r2SCAN-D4//ωB97X-D3(BJ) gives the loss of Cl⁻ from CClBr on gas-phase electron attachment to leave neutral CBr (remark: not checked against measurements) a thermodynamic threshold (T = 0 K) of -0.15 eV.

transition-state theory on HSE06-D3(BJ)//r2SCAN+rVV10 gives tetrakis(dimethylamido)zirconium adsorbed on a full inhibitor layer of acetic acid (bound by AcOH + OH* → C2H3O2* + H2O; 4.5 per nm²), less one molecule per cell, on hydroxylated monoclinic ZrO2(-111) with 4.5 bridging OH nm⁻² (1.33 nm² periodic slab, gas held at 10 Pa) (remark: not checked against measurements; with estimated vibrations) a log10 of the equilibrium fractional coverage of the molecular (non-dissociated) precursor state at 250 °C, ignoring its reactions of -7.7.